DFT results

Compound, Symmetry, Functional, Conduction-band effective mass [m0]
RbCuTiS₃, P2₁/m, r2SCAN, 1.30